Calculated properties

| formula | space group | system | method | remark | result |
|---|---|---|---|---|---|
| Ga14O20S | No. 2 | - | the study of doping limits (r2SCAN, against HSE06's band edges) | - | lowest Fermi level attainable by p-type doping, referenced to the VBM 1.29 eV; n-type pinning energy below the CBM -0.55 eV |
| NaSr2LaMg4Be4Al8N16 | No. 82 | no spin | DFT (r2SCAN) | - | volume per atom 11 Å^3/atom |
| Tl6Cd2Br3Cl7 | No. 8 | - | G0W0@r2SCAN (with r2SCAN's spin-orbit coupling added) | - | calculated G0W0+SOC direct band gap 3.97 eV; calculated offset of the smallest direct gap above the band gap in G0W0 with SOC 0.35 eV |
| Sc8C3O5 | P4132 | - | DFT (r2SCAN) | - | shear modulus 133 GPa; Young's modulus of elasticity 319 GPa |
| Ba7Cu4PdIr4O24 | No. 35 | - | r2SCAN+U | - | bulk elastic modulus 108 GPa |
| (0001) LiHf2ZrS6 surface | No. 162 | slab: large | BEEF-vdW, on RPBE's structures | - | O adsorption energy (BEEF-vdW) 0.11 eV |
| (010) Sc6Cu2O surface | No. 14 | - | r2SCAN+rVV10 | - | specific surface energy 1.7 J m⁻² |
| Tb2MgNi9Zn3B3 | No. 166 | C interstitial | DFT (r2SCAN) | 4f moments left out | change in total magnetization of the cell upon insertion of one C atom 0.00 μ_B |
| (0001) Tc3Ge surface | No. 194 | - | DFT (r2SCAN) | - | workfunction 4.6 eV |
| Ca2La2Mn2O9 | P321 | - | hybrid DFT (HSE06) | the magnetic order is undecided | largest local moment 2.52 μ_B; μ_0M_s 0.12 T; energy of the lowest non-ferromagnetic order relative to the ferromagnetic state -2.5 meV per magnetic atom |
| Sb4Te2Se | No. 166 | - | r2SCAN+rVV10 | - | minimum anti-site pair energy 0.34 eV |
| Be3Po2Te | No. 36 | - | hybrid DFT (HSE06) | - | calculated E_gap 2.5 eV |
| InSBr | R3m | (01-18) surface | r2SCAN+rVV10 | may be polar | specific surface energy 0.4 J m⁻² |
| NaSi13C12H9 | No. 1 | - | DFT (r2SCAN) | - | volume per atom 12 Å^3/atom |
| FeGa7(BAs4O16)(AsO4)5 | No. 5 | - | r2SCAN+U | the magnetic order is undecided | largest local moment 3.82 μ_B; μ_0M_s 0.08 T; energy of the lowest non-ferromagnetic order relative to the ferromagnetic state 0.0 meV per magnetic atom |
| (001) Zr3Sb surface | No. 86 | - | DFT (r2SCAN) | - | workfunction 3.9 eV |